{"formula": "cubic ruthenium aluminide", "sg": "Pm3̄m, cubic", "case": "freestanding (100) thin film (t = 0.75 nm), 5 atomic layers, Al-terminated on both sides, ordered O adlayer of 5.6 atoms/nm² on the top surface", "xc": "RPBE on rescaled r2SCAN geometries", "electronic density of states D(E_F) per atom of the conducting material [states/(eV atom)]": 0.527}
{"formula": "Cu", "sg": "Fm-3m", "case": "free-standing 0.76 nm thick (110) film, 6 atomic layers", "xc": "r2SCAN meta-GGA", "N(E_F) [states/(eV atom)]": 0.354}
{"formula": "Co", "sg": "Fm-3m", "case": "free-standing 0.2 nm thick (111) film, 1 atomic layer", "xc": "RPBE on rescaled PBEsol geometries", "N(E_F) [states/(eV atom)]": 2.04}
{"formula": "hexagonal tantalum nitride", "sg": "P6̄m2, hexagonal", "case": "freestanding (0001) thin film (t = 1.88 nm), atomic layers: 13, termination: Ta on both faces", "xc": "PBEsol + non-self-consistent spin-orbit coupling on rescaled r2SCAN geometries", "remark": "functionals differ widely on its moments", "N(E_F) [states/(eV atom)]": 0.245}
{"formula": "RuSi", "sg": "Pm-3m", "case": "randomly placed Si atoms on Ru sites, 2.8 per 100 lattice sites, or 6% of the Ru sites", "xc": "DFT (PBEsol)", "N(E_F) [states/(eV atom)]": 0.22}
{"formula": "Al3Sc", "sg": "Pm-3m", "case": "free-standing 0.71 nm thick (111) film, 3 atomic layers, with 3.5 N atoms/nm² adsorbed in an ordered layer on the top face", "xc": "RPBE on rescaled r2SCAN geometries", "electronic density of states D(E_F) per atom of the conducting material [states/(eV atom)]": 0.615}
{"formula": "cubic hafnium nitride", "sg": "Fm3̄m, cubic", "case": "random distribution of nitrogen vacancies, concentration 12% on the nitrogen sublattice, 5.8 per 100 sites overall", "xc": "r2SCAN on PBEsol geometries", "N(E_F) [states/(eV atom)]": 0.31}
{"formula": "cubic Al₂Ca", "sg": "Fd3̄m, cubic", "case": "random distribution of aluminum vacancies, concentration 9% on the aluminum sublattice, 5.9 per 100 sites overall", "xc": "DFT (PBEsol)", "N(E_F) [states/(eV atom)]": 0.53}